Computed values

MgIn₃ (Pm-3m)
functional: GGA-PBEsol
Hill-averaged Poisson ratio: 0.418
polycrystalline longitudinal sound velocity: 2.946 km/s
shear sound speed (polycrystalline): 1.105 km/s
Debye temperature Θ_D from the average sound velocity: 129.5 K

Li3NbO4 (I-43m)
functional: r²SCAN
Hill-averaged Poisson ratio: 0.243
polycrystalline longitudinal sound velocity: 6.918 km/s
shear sound speed (polycrystalline): 4.028 km/s
Debye temperature Θ_D from the average sound velocity: 633.8 K

TiMnCoGa (F-43m)
functional: GGA-PBEsol
Hill-averaged Poisson ratio: 0.287
polycrystalline longitudinal sound velocity: 6.483 km/s
shear sound speed (polycrystalline): 3.542 km/s
Debye temperature Θ_D from the average sound velocity: 512.6 K

TiBi (P2₁3)
functional: HSE
Hill-averaged Poisson ratio: 0.323
polycrystalline longitudinal sound velocity: 3.912 km/s
shear sound speed (polycrystalline): 2.002 km/s
Debye temperature Θ_D from the average sound velocity: 241.6 K

Zr₃Pd (Pm-3n)
functional: r²SCAN
Hill-averaged Poisson ratio: 0.409
polycrystalline longitudinal sound velocity: 4.420 km/s
shear sound speed (polycrystalline): 1.738 km/s
Debye temperature Θ_D from the average sound velocity: 214.3 K

NaPbCoH6 (F-43m)
functional: GGA-PBEsol
Hill-averaged Poisson ratio: 0.358
polycrystalline longitudinal sound velocity: 3.415 km/s
shear sound speed (polycrystalline): 1.608 km/s
Debye temperature Θ_D from the average sound velocity: 248.9 K

W3Sn (Pm-3n)
functional: GGA-PBEsol
Hill-averaged Poisson ratio: 0.304
polycrystalline longitudinal sound velocity: 4.982 km/s
shear sound speed (polycrystalline): 2.644 km/s
Debye temperature Θ_D from the average sound velocity: 345.7 K

Ta3Pd (Pm-3n)
functional: GGA-PBEsol
Hill-averaged Poisson ratio: 0.314
polycrystalline longitudinal sound velocity: 4.687 km/s
shear sound speed (polycrystalline): 2.441 km/s
Debye temperature Θ_D from the average sound velocity: 316.8 K

InSbS₂ (P4/mmm)
functional: GAM
remark: doubtful
Hill-averaged Poisson ratio: 0.347
shear sound speed (polycrystalline): 1.742 km/s
Debye temperature Θ_D from the average sound velocity: 198.4 K

Ba₄AsSe₃ (Pm-3m)
functional: GGA-PBEsol
Hill-averaged Poisson ratio: 0.289
polycrystalline longitudinal sound velocity: 3.563 km/s
shear sound speed (polycrystalline): 1.940 km/s
Debye temperature Θ_D from the average sound velocity: 196.6 K

SnTe₂ (Fd-3m)
functional: GGA-PBEsol
Hill-averaged Poisson ratio: 0.369
polycrystalline longitudinal sound velocity: 2.529 km/s
shear sound speed (polycrystalline): 1.151 km/s
Debye temperature Θ_D from the average sound velocity: 122.2 K

Nb₆FeRu (Pm-3)
functional: r²SCAN
Hill-averaged Poisson ratio: 0.342
polycrystalline longitudinal sound velocity: 5.908 km/s
shear sound speed (polycrystalline): 2.894 km/s
Debye temperature Θ_D from the average sound velocity: 379.8 K

Li₂GeSe₃ (Cm)
functional: GGA-PBEsol
Hill-averaged Poisson ratio: 0.366
polycrystalline longitudinal sound velocity: 2.860 km/s
shear sound speed (polycrystalline): 1.313 km/s
Debye temperature Θ_D from the average sound velocity: 154.4 K

WNi₄Al (F-43m)
functional: r²SCAN
remark: doubtful
Hill-averaged Poisson ratio: 0.320
polycrystalline longitudinal sound velocity: 5.936 km/s
shear sound speed (polycrystalline): 3.053 km/s
Debye temperature Θ_D from the average sound velocity: 446.8 K

S (Pm-3m), at p = 1.5 GPa
functional: GGA-PBEsol
Hill-averaged Poisson ratio: 0.415
polycrystalline longitudinal sound velocity: 6.254 km/s
shear sound speed (polycrystalline): 2.385 km/s
Debye temperature Θ_D from the average sound velocity: 318.6 K
experimental value: S (amorphous, glassy) at ambient pressure: Poisson's ratio = 0.379 (273 K); S (α, orthorhombic, Fddd) at ambient pressure: Debye temperature = 250 K (40 K)

Ne (Fm-3m), at p = 4 GPa
functional: rVV10
Hill-averaged Poisson ratio: 0.349